{"formula": "Zr2CuAl3", "sg": "R-3m", "xc": "DFT (r2SCAN)", "saturation magnetization [T]": 0.17, "spin polarization P at the Fermi energy [%]": -19}